Task: estimate the detailed balance with unit sticking on RPBE//rev-vdW-DF2 result for AlH2(acetylacetonate) adsorbed on Al-terminated NiAl(100) (acac: acetylacetonate) (remark: the same calculation in rev-vdW-DF2 missed its lab check on binding energies; a bond is so stretched that an adsorbate may be little more than its pieces).
Answer: base-10 logarithm of the desorption rate constant in s⁻¹ at 200 °C -1.0, base-10 logarithm of the desorption rate constant in s⁻¹ at 300 °C 2.7 and base-10 logarithm of the desorption rate constant in s⁻¹ at 400 °C 5.2

Task: estimate the detailed balance with unit sticking on optB88-vdW//rev-vdW-DF2 result for Cu(acac)2 adsorbed on Al/Cu-terminated θ-CuAl2(101) (acac: acetylacetonate) (remark: the same calculation in rev-vdW-DF2 missed its lab check on binding energies; some starts fell apart, so it may be short-lived).
Answer: base-10 logarithm of the desorption rate constant in s⁻¹ at 200 °C -31.2, base-10 logarithm of the desorption rate constant in s⁻¹ at 300 °C -22.5 and base-10 logarithm of the desorption rate constant in s⁻¹ at 400 °C -16.4

Q: What does detailed balance with unit sticking on RPBE//rev-vdW-DF2 give for CH3CHCHC(CH3)O adsorbed on Al-terminated Ni2Al3(10-11) (remark: the same calculation in rev-vdW-DF2 missed its lab check on binding energies)?
A: The base-10 logarithm of the desorption rate constant in s⁻¹ at 200 °C is -1.8, the base-10 logarithm of the desorption rate constant in s⁻¹ at 300 °C is 1.8 and the base-10 logarithm of the desorption rate constant in s⁻¹ at 400 °C is 4.3.

Q: What does detailed balance with unit sticking on rev-vdW-DF2 give for RuO4 on the mixed aluminum/ruthenium-terminated RuAl (110) surface (remark: this method missed its lab check on binding energies)?
A: The base-10 logarithm of the desorption rate constant in s⁻¹ at 200 °C is -49.8, the base-10 logarithm of the desorption rate constant in s⁻¹ at 300 °C is -38.1 and the base-10 logarithm of the desorption rate constant in s⁻¹ at 400 °C is -29.9.